DFT results

1. 4H-silicon carbide, Si on the C site complexed with a vanadium dopant on a Si site, 4H polytype, charge +2, spin 1/2, on the hexagonal site of C and the hexagonal site of Si, about Cs symmetry, nucleus: C with 4 Si at 1.84 to 1.89 Å, 3.68 Å from the atom with the most spin, mean of 2 alike: r2SCAN on HSE06 geometries (remark: in a test radical the isotropic part was over 25% off the all-electron value) isotropic ¹³C hyperfine coupling a 5.39 MHz, axial ¹³C hyperfine coupling b (A∥ = a + 2b) 0.90 MHz
2. cubic diamond (carbon), Ru_C center, charge -1, spin 1/2, about C3v symmetry, nucleus: C with 4 C at 1.52 to 1.55 Å, 3.8 Å from the atom with the most spin, mean of 3 alike: DD-PBE0 on HSE06 geometries isotropic ¹³C hyperfine coupling a 44.2 MHz, axial ¹³C hyperfine coupling b (A∥ = a + 2b) 2.18 MHz, net spin on the atom (in its Voronoi cell) 0.024 electrons